Formula & System & Functional & Remark & Core-level C 1s binding energy (from the vacuum level of the adsorbate-free surface, calibrated to one measured line) [eV] \\
\hline
amorphous SiO$_2$ surface at a coverage of 4.1 OH per nm² & C atom (in a molecule with no bond to the surface; bonded to 3 H and C) of intact adsorbed RuCpEt(CO)2, surface coverage 0.69 nm⁻² & HSE06 ΔSCF on r²SCAN+rVV10 geometries & its lab check passed, but had no case like this; one small patch, and a learned potential made the glass; the surface is metastable, as it has a lower form & 289.69 \\